Simulation summary

[PBEsol] Si: the Si(001) surface with 1 Cl, 2 F and 1 H added, structure 50e5e0: energy from the start = -1.72 eV